Experimentally, PbFCl (matlockite, P4/nmm) at ambient pressure has a = 4.106, c = 7.23 Å. Experimentally, PbFCl (matlockite, P4/nmm) at ambient pressure has a density of 7.12 g/cm³ (specific gravity). At the GGA-PBEsol level, matlockite PbFCl (at 6 GPa) shows an a-axis length of 3.963 Å, a c lattice constant of 6.963 Å, a ρ_calc of 7.947 g/cm3, a mean nearest-neighbour (NN) spacing of 2.641 Å, a shortest Cl–neighbor distance in the first coordination shell of 2.974 Å and a largest Cl–ligand distance in the first coordination shell of 3.446 Å.